MgSi4 (I4/m) by MACE-MPA-0 (machine-learned potential) (remark: without LO-TO splitting) → highest zone-center phonon 234 cm⁻¹
Zr<sub>2</sub>InN MAX phase, biaxial ε<sub>∥</sub> = +1%, (11-20) plane by PET-OMAD-S (machine-learned potential) (remark: without LO-TO splitting) → highest zone-center phonon 519 cm⁻¹
WMo2 (Cmmm) by mBEEF → density of states within about 0.2 eV of the Fermi level 0.498 states/eV per atom
rhombohedral SnPb<sub>3</sub>SSe<sub>3</sub> (R3m) by PET-OMat-S (machine-learned potential) → bulk modulus 47 GPa
tetragonal In<sub>4</sub>GaP<sub>4</sub>As (I-4m2), external pressure of 0.5 GPa by mTASK → computed band gap 1.7 eV
NaCd2GaSe4 (I-4) by DFT-PBEsol → volume 27 Å³ per atom
SrAgIBr5 (P1) by DFT (LDA) → formation energy -1.4 eV per atom
HfNbTa2C4 (P2/m) by DFT-HSE06 → density of states within about 0.2 eV of the Fermi level 0.242 states/eV per atom
tetragonal VW<sub>3</sub> (P4/mmm) by DFT-PBEsol → density of states within about 0.2 eV of the Fermi level 0.394 states/eV per atom, mean Fermi velocity 7.164 10⁵ m/s, shear modulus (Hill average) 135.6 GPa, Young's modulus (Hill average) 352.9 GPa, elastic constant C11 464.3 GPa, elastic constant C12 222.2 GPa
tetragonal BaZnIn<sub>3</sub> (I4mm) by DFT-PBEsol → volume 26 Å³ per atom
alpha-NaAlO<sub>2</sub> by GAM → formation energy -2.0 eV per atom; vs experiment: NaAlO2 (Pna21): formation enthalpy -1137.3 kJ/mol, or -2.9468 eV/atom (298 K)
cubic Zr<sub>3</sub>N<sub>4</sub> by WC → computed smallest direct gap 0.636 eV; vs experiment: band gap 1.6 eV (cubic (c-Zr3N4))
tetragonal YScInN<sub>3</sub> (I4mm) by PET-OMat-S (machine-learned potential) → volume 13 Å³ per atom
tetragonal Pt<sub>2</sub>InSn (P4/mmm) by BEEF-vdW → formation energy -0.3 eV per atom
orthorhombic Ir<sub>6</sub>Zn<sub>3</sub>Al<sub>2</sub>Ga (Immm) by DFT-PBEsol → density of states within about 0.4 eV of the Fermi level 0.314 states/eV per atom
monoclinic Sr<sub>2</sub>MgAlIn<sub>2</sub> (Cm), uniaxial [010] strain of +2.25% by PBEsol+D3(BJ) → computed band gap 0.0 eV
rhombohedral ordered In<sub>0.6</sub>Ga<sub>0.4</sub>As (R3m), biaxial ε<sub>∥</sub> = +3%, (0001) plane by DFT (LDA) (remark: doubtful: the gap is so narrow that the bands may be crossed or inverted) → computed smallest direct gap 0.147 eV
rhombohedral Cd<sub>3</sub>Mg<sub>2</sub>SeTe<sub>4</sub> (R3m) by PET-OMat-S (machine-learned potential) → shear modulus (Hill average) 12.13 GPa, Young's modulus (Hill average) 32.67 GPa, elastic constant C11 55.24 GPa, elastic constant C12 27.18 GPa, elastic constant C13 23.60 GPa, elastic constant C33 61.42 GPa
hexagonal Cr<sub>2</sub>AlB (P6<sub>3</sub>/mmc), uniaxial [11-20] strain of +1.6% by r2SCAN+rVV10 → computed band gap 0.0 eV
cubic ZnCdGa<sub>4</sub>O<sub>8</sub> (F-43m) by PBEsol+D3(BJ) (remark: doubtful) → hole mass (harmonic mean over directions) 1.856 m_e
tetragonal GeTe<sub>2</sub> (P4<sub>1</sub>2<sub>1</sub>2) by DFT (LDA) → volume 30 Å³ per atom
LuAu2GaS4 (I-4) by MVS → hole mass (harmonic mean over directions) 1.901 m_e
monoclinic SnPtS<sub>3</sub>Se (Cm), uniaxial [001] strain of +1% by rVV10 (remark: without LO-TO splitting) → highest zone-center phonon 303 cm⁻¹
orthorhombic Sr<sub>6</sub>SiGeO<sub>2</sub> (Imm2) by MACE-MPA-0+D3(BJ) (machine-learned potential) → formation energy -1.5 eV per atom